First-principles data

Formula, Space group, System, Method, Remark, Result
WC, P-6m2, "random distribution of Ti on the W sublattice, 11.8 per 100 lattice sites, or 24% of the W sites", GGA-PBEsol, -, ρ 13.2 g/cc; (V − V_perfect)/V_perfect at equal number of lattice sites (uncertainty ≥ 0.5 pp) 0.3 %
Si₂Ge-back-bonded Ge dangling bond near the interface of SiO2 with strain-free Si0.5Ge0.5(001), -, "0.5 Å into the Si0.5Ge0.5 from interface 2, total charge 0, reaction: Ge-H + HCl → Ge-Cl + H2", r²SCAN, one path at one site in one model; the start differs between HSE06 and r2SCAN; not checked against measurements, activation energy of the forward reaction 0.63 eV; reaction energy ΔEr (EFS − EIS) -0.47 eV
an O vacancy holding one H in amorphous In-Y oxide (In:Y = 5:1), -, "Fermi level at the conduction band minimum, against ½O2 and ½H2", DD-PBE0, "a learned potential made the glass; not checked against measurements; some of its traps are shallow in r2SCAN, and may ionise in a larger cell", standard deviation of the site-dependent formation energy for the charge state q = -1 0.37 eV
C, Fd-3m, "As on C's site next to interstitial C, in its lowest form at each charge", HSE, the spin is unsure, "relaxation volume ΔV_rel of the +1 charge state, Fermi energy at the valence band edge 21.0 Å^3; trace of the relaxation volume tensor for q = +1, EF at the CBM 21.8 Å^3; lower bound over defect orientations of the formation energy change per unit tensile biaxial strain in the (001) plane, charge +1, Fermi level at VBM -1274 meV/%; max. slope of formation energy vs. (001) biaxial tensile strain across orientational variants of the defect, q = +1, EF = VBM -704 meV/%; rate of change of the formation energy with uniaxial-stress tensile strain along [110], q = +1, Fermi energy at the valence band edge, lowest value over orientations -677 meV/%; max. dE_f/dε over orientations (uniaxial stress ∥ [110], tensile ε > 0, q = +1, EF = E_VBM) -326 meV/%"
w-AlN, -, "Be-S pair (Be_Al–S_N), charge +1, spin 1/2, about Cs symmetry, nucleus: Al with 4 N at 1.87 to 1.90 Å, 1.9 Å from the atom with the most spin, mean of 2 alike", HSE, the isotropic part lacks core polarization, aluminum-27 A-tensor principal value closest to zero -24.7 MHz; intermediate-magnitude principal component of A(²⁷Al) -28.0 MHz; ²⁷Al principal hyperfine constant Aii (largest in magnitude) -28.8 MHz
α-Al2O3, R-3c, "native Al interstitial (Al_i), net spin 1 μB at charge 0 and 0 μB at charge -1, in a metastable form at charge 0", HISS + one-dimensional multiphonon theory with HSE06 coupling, "such values missed their lab check badly, and real capture can be far faster", "direct multiphonon electron capture cross-section at 300 K, charge state 0 7.2e-15 cm²"
Si32P4O74 supercell representing PSG with Si/P = 8, -, "reaction P=O + HCl → P(Cl)-OH of one molecule with one P=O bond, at one 1.45 Å bond picked as typical, with the attacked P bonded to O at 1.45, O at 1.57, O at 1.57 and O at 1.58 Å, and the double bond's O to 1 P, at the transition state", r2SCAN+rVV10, the glass is a bond-switching model, imaginary-mode wavenumber with the rest of the host held rigid 561 cm^-1; P–O distance for the attacked P and the double-bonded O 1.58 Å; P···Cl separation of the attacked centre and the guest molecule's Cl 2.33 Å; r(Cl_mol···H_transferred) 3.11 Å; distance between the O of the double bond and the transferred H 0.97 Å
"dissociation of [Sr(C4H5O6)(H2O)7]⁺ into [Sr(C4H4O6)(H2O)6], H2O and H⁺ in water", -, "ligand, in any protonation state: L-tartrate", ωB97M-V/C-PCM//B3LYP-D4 with no outer waters and a literature proton hydration energy, the same calculation in ωB97M-V/SMD missed its lab check, acid dissociation constant (pKa) at 25 °C 2.6
3C-SiC, F-43m, "Cr on Si's site, charge +1, 1 unpaired electron, no free-carrier scattering, 1e20 defects/cm³", r2SCAN + T-matrix and Boltzmann transport, this method missed its lab check on dopants that give free carriers; the defect's scattering is probably a little low; leaves out scattering by the defect's spin or reorientation; may not be converged in the phonon mesh, lattice thermal conductivity at 300 K with defect scattering from force-constant changes only 360 W m-1 K-1
"La,H-codoped monoclinic HfO2 (P21/c) with La on 3.12% of cation sites and H on 1.56% of anion sites", -, "stress-free, one quasi-random Hf31LaO63H cell", GGA-PBEsol, not checked against measurements, ΔE vs. Pca2_1 -46.0 meV per formula unit
TiN(001)/m-HfO2(010)/TiN(001) stack, -, N atom (bonded to 4 Ti at 2.05 to 2.10 Å and 1 La at 2.52 Å; bonded to the added La; in the electrode's outer plane) at La on Ti's site (1.0 Å outside the electrode's outer plane) in a stack, LAK ΔSCF on r2SCAN geometries, "atoms' shifts narrowly missed their lab check; one small model of the interface; the stack has a lower, rebuilt form; includes a wider rearrangement of the stack", "N 1s BE (vs. EF, calibrated to one measured line) 396.27 eV; N 1s CLS vs. the average BE in the defect-free electrode interior -0.69 eV"
SiH3CH3(ads) → SiH2CH3(ads) + H(ads) over Si-precovered (14.4 per nm²) Ru/Si-terminated RuSi(110) of the CsCl type, -, 0.97 nm² cell, r2SCAN+rVV10//rev-vdW-DF2, the same calculation in rev-vdW-DF2 missed its lab check on clean surfaces' barriers; the surface itself rearranges, activation energy of the reverse reaction from the separately adsorbed products 1.08 eV
bare β-Ga2O3(010), -, "ordered monolayer of the thiol C18H38S (R-SH → RS* + H*, R = octadecyl, H* on a surface anion)", BEEF-vdW on rev-vdW-DF2 geometries, "not checked against measurements; the uncoated surface has a lower, rebuilt form; a small difference, which magnifies errors", "incremental reaction energy per added molecule (2.91 → 4.37 nm⁻², negative if exothermic) -2.0 eV"
HCOOH over fluorinated rutile TiO2(110) bearing F at 5.2 nm⁻² in terminal and 5.2 nm⁻² in bridging sites, -, "coverage 0.87 per nm², intact", r2SCAN+rVV10, "the surface is metastable, as it has a lower form", "min. d(O–Ti), adsorbate O to surface Ti 2.15 Å; O-H(ads)···F hydrogen bond length (shortest, H···F) 1.56 Å; largest C-O bond length change upon adsorption -0.056 Å; largest O-H bond length change upon adsorption 0.028 Å; largest C-H bond length change upon adsorption -0.005 Å"
zinc-blende InP, F-43m, "C-O pair (C_P–O_P), charge 0, Cs symmetry, atom: the defect's C, with 4 In as neighbours", r²SCAN, the structure may be metastable in r2SCAN, "single-atom spring constant k_max along the stiffest direction with all other atoms clamped 13.5 eV/Å²; on-site force constant along the intermediate principal axis (all other atoms fixed) 11.8 eV/Å²; on-site IFC (softest axis, other atoms fixed) 9.72 eV/Å²"
amorphous InGaZnO4 with 6.9 OH per nm², -, "band of the bend of OH bonded to Al (one mode per cell) at the reacting site after the step O-AlMe(OiPr)* + H2O → O-Al(OH)(OiPr)* + CH4 (earlier: AlMe2(OiPr) monomer binds at O-H and loses Me as CH4), 1.2 nm² cell", rev-vdW-DF2, "not checked against measurements; one small patch, and a learned potential made the glass; the product may have lower forms", infrared band strength per cell for out-of-plane polarisation 87 km/mol
excess Sn atom in non-crystalline Ru72B28, -, "relaxed from the largest voids, mean over sites", RPBE on r2SCAN geometries, the same calculation in r2SCAN missed its lab check; a learned potential made the glass; other atoms move most in some hops; single hops understate the barrier to diffusion, activation energy of the lowest-barrier elementary jump 2.13 eV
β-Si3N4(0001) with NH2 and NH coverages of 6.0 and 6.0 nm⁻², -, "band of the symmetric N-H stretch of weakly hydrogen-bonded NH2 bonded to Hf and Si (one mode per cell) at the reacting site after the step N-H* + Hf(NMe2)4 → N-Hf(NMe2)3* + HNMe2, 1.5 nm² cell", rev-vdW-DF2, the product may have lower forms, average bond length for the stretching mode 1.027 Å
gaseous NiFCl, -, name: chlorofluoronickel, binary-encounter-Bethe (BEB) theory on G0W0 levels//ωB97X-D3(BJ), not checked against measurements, Maxwell-averaged electron ionisation rate coefficient ⟨σv⟩ at Te = 2 eV 7e-17 m³/s; Maxwell-averaged electron ionisation rate coefficient ⟨σv⟩ at Te = 3 eV 8e-16 m³/s; Maxwell-averaged electron ionisation rate coefficient ⟨σv⟩ at Te = 5 eV 6.6e-15 m³/s; Maxwell-averaged electron ionisation rate coefficient ⟨σv⟩ at Te = 10 eV 4e-14 m³/s
"hydroxylated monoclinic HfO2(-111), with 2.3 terminal OH and 2.3 bridging OH per nm²", -, "C atom (in C10H24N3W; bonded to N and 3 C; C-N 1.44 Å, C-C 1.53 to 1.54 Å) of the adsorbed product of the step O-H* + W(NtBu)2(NMe2)2 → O-W(NtBu)2(NMe2)* + HNMe2, coverage 0.76 per nm²", HSE06 ΔSCF on r2SCAN+rVV10 geometries, "its lab check passed, but had no case like this; the product may have lower forms", "C 1s BE (vs. E_vac of the adsorbate-free surface, one-point calibration to experiment) 291.31 eV"
GaSb-I, -, "Sb vacancy (V_Sb), net spin 1 μB at charge 0 and 0 μB at charge -1", r²SCAN, one charge is never the lowest (negative U); the same atoms are lower as another defect; one vibration describes it poorly; from an extrapolated curve; such values missed their lab check, "S (q = 0, from the q = -1 geometry) 44"
O interstitial at the Si-terminated NiSi2(111)–N-terminated TiN(111) coincidence interphase boundary, -, "one solute atom per 0.88 nm², matched at 7:12 surface cells, rotated by 10.9°, TiN strained by -2.8% and -2.8%", RPBE, "the same calculation in r2SCAN missed its lab check; an idealized interface, with no sites tried inside the TiN; the fracture surfaces are metastable; the conductor would break within itself first", "change in Griffith work of interfacial separation per solute atom (Rice-Wang, negative if embrittling), solute on the NiSi2 fracture surface -1.13 eV"
HfZrO4, Pc, "Ag at the Hf position (Ag_Hf), net spin 1 μB at charge -2 and 0 μB at charge -3", HSE, "the host also self-traps holes; such barriers missed their lab check, and real ones can be far lower", "classical hole capture barrier at charge -3 from the configuration coordinate diagram 0.93 eV; Marcus-theory energy barrier to hole capture, initial charge -3 0.68 eV"
"initially bare Au(100), after adsorbing 5.9 F per nm²", -, 1.34 nm² cell, rev-vdW-DF2//r2SCAN+rVV10, r2SCAN+rVV10 missed its lab check on level shifts, Φ 7.18 eV; Δφ vs. the unmodified surface 1.87 eV
reaction Ru(OH)* → Ru* + OH* on Al/Ru-terminated RuAl(110), -, -, optB88-vdW//rev-vdW-DF2, the same calculation in rev-vdW-DF2 missed its lab check, "ETS − EIS, with the adsorbed reactant as initial state 0.49 eV"
a bilayer of MoSSe (S-Mo-Se from the bottom) on MoSSe (Se-Mo-S from the bottom) sliding from AbA BcB to AbA CaC stacking, -, "at -4% biaxial strain, sites lettered from the bottom, anions in capitals", rev-vdW-DF2, the same calculation in r2SCAN+rVV10 missed its lab check; sensitive to the choice of valence shells, shear domain wall thickness in the FK model 4.31 nm
"initially bare Al(111), then modified (added Cl: 14.5 per nm²)", -, "recoil ejection of AlCl from the surface, kick along the outward normal to the group fragment of 1 Al and 1 Cl as a whole with ligands that it shared with its neighbours, which has 8 Al-Al and 1 Cl-Al bonds to the surface and whose Al lies 5.68 Å below the highest atom, 0.83 nm² cell at 0 K, one trajectory after a recoil of 11.31 eV, the departing fragment being the kicked atoms with any ligands that hung on them, less any that have broken away", r2SCAN molecular dynamics, -, rise of the departing fragment at 114.27 fs 3.51 Å; rise of the departing fragment at 183.5 fs 4.01 Å; rise of the departing fragment at 231.84 fs 4.55 Å; rise of the departing fragment at 266.79 fs 5.05 Å; rise of the departing fragment at 305.74 fs 5.55 Å; rise of the departing fragment at 344.7 fs 6.04 Å
wurtzite AlN with 16.7% Ca and 16.7% Ti on the cation sublattice, -, "(0001) film at -1% biaxial strain, one quasi-random Al32Ca8Ti8N48 cell, lowest unconstrained path found for polarization reversal in 48 formula units", r2SCAN+rVV10, -, volume per cation site (TS) 23.39 Å^3; axial ratio c/a of the saddle-point configuration 1.622; calculated band gap Eg (at the transition state) 1.8 eV
Rh(C2H4)2(acac) adsorbate on Rh(100), -, acac: acetylacetonate, RPBE//rev-vdW-DF2, the same calculation in rev-vdW-DF2 missed its lab check, adsorption energy ΔE_ads (exothermic negative) -0.08 eV; formation energy w.r.t. Rh(s) + CH4(g) + H2O(g) + H2(g) 11.19 eV
exchange reaction HfI4(g) + Zn(C2H5)2(g) → Hf(C2H5)I3(g) + Zn(C2H5)I(g), -, -, ωB97X-D3(BJ), -, reacting Hf-I bond length in reactant 1 2.64 Å; Mayer bond order in reactant 1 of the Hf–I bond involved in the reaction 1.26; q_Hirshfeld(Hf) in the first reactant 0.39 e; length of the reacting Zn–C bond in the second reactant 1.96 Å; MBO of the reacting Zn–C bond in reactant 2 0.97; zinc partial charge in reactant 2 (Hirshfeld scheme) 0.48 e
clean Ir(111), -, "C atom (in C8H24N4Ta; bonded to 3 H and N; one of 8 alike) of the adsorbed product of the step Ta(NMe2)5 → Ta(NMe2)4* + NMe2*, coverage 0.98 per nm²", r2SCAN ΔSCF on r2SCAN+rVV10 geometries, not checked against measurements; the product may have lower forms, "C 1s BE shift (adsorbate-free surface WF added, ref. C bonded to 3 H and N in PDMAT gas) -0.20 eV; initial-state part of the C 1s shift (relative to C bonded to 3 H and N in gaseous Ta(NMe2)5, after adding the adsorbate-free surface's work function) 2.00 eV; final-state (screening) part of the C 1s shift (relative to C bonded to 3 H and N in gaseous Ta(NMe2)5, after adding the adsorbate-free surface's work function) -2.20 eV"
Si-O acid hydrolysis step in wet etching of Al silicate with aqueous H3O⁺ (cluster model SiF3-OAl(OH)2(H2O)), -, "3 further explicit waters, etchant at 1 mol/L, associative path", PBE0-D3(BJ)/SMD//B3LYP-D4, "this method missed its lab check; the change with temperature is unreliable; the metal has fewer neighbors than in many solids, so may react far more easily than its film; the metal may hold too few waters; forms with a further bridge, which can be much lower, were left out", log10 of the pseudo-first-order Eyring rate constant per bond in s⁻¹ at 80 °C and 1 mol/L etchant 6.4; log10 of the pseudo-first-order Eyring rate constant per bond in s⁻¹ at 160 °C and 1 mol/L etchant 6.4